Simulation summary

| Compound | Symmetry | Case | Theory | Remark | Result |
|---|---|---|---|---|---|
| FePd2O6 | - | Ni substituting for Pd in a sheet, 1 in 8 | r²SCAN | doubtful: the cells may be in different spin or electronic states, so their differences needn't come from the stated change | N(E) within ~0.4 eV of E_F 0.183 states/eV per atom; spin polarization near the Fermi level -99.37 %; total spin magnetic moment of the cell 8 μ_B; maximum site-projected spin moment 1.837 μ_B |
| monoclinic In2AlGaSSe3 | Pm | - | mTASK | - | direction-averaged hole mass m_h (harmonic mean) 0.494 m_e |
| hexagonal InYZn | P-62m | - | GGA-PBEsol | - | cell volume per atom 22 Å3/atom |
| tetragonal Zr2Rh2Au (100) surface | P4/mbm | 3.7 Å thick film | r2SCAN+SOC | - | specific surface energy 1.9 J/m² |
| cubic SrCaY4O8 | F-43m | - | r²SCAN | - | cell volume per atom 16 Å3/atom |
| SrPtAl6 | P4/mmm | neutral Sr vacancy, 32-atom cell, from the pure elements | HSE | doubtful: it includes the strain energy of another functional's geometry | ΔE_f 3.0 eV |
| monoclinic Cd4Zn2Se5Te | Cm | - | DD-RSH-CAM | - | computed max. energy gap near E_F 1.819 eV; computed highest occupied to lowest unoccupied eigenvalue gap 1.819 eV |
| orthorhombic MgMnSn4 | Fmmm | - | HISS | - | N(E) within ~0.4 eV of E_F 0.401 states/eV per atom; maximum site-projected spin moment 4.253 μ_B |
| orthorhombic CoNiAl3 | Imm2 | - | GGA-PBEsol | - | cell volume per atom 13 Å3/atom |
| D022 VPd3 | - | point defect Pb_Pd (site 1 of 2), substituted fraction x = 1/24 | GGA-PBEsol | doubtful: the cell isn't fully relaxed | substitution energy 0.6 eV |
| trigonal TaSi2 (tantalum disilicide) | P3_112 | substitutional vanadium on the Si site, substituted fraction x = 1/18 | vdW-DF-cx | doubtful: it includes the strain energy of another functional's geometry | substitution energy 1.4 eV |
| rhombohedral FePt2Au (11-20) surface | R-3m | 8.3 Å thick film | GGA-PBEsol | - | work function φ 5.0 eV |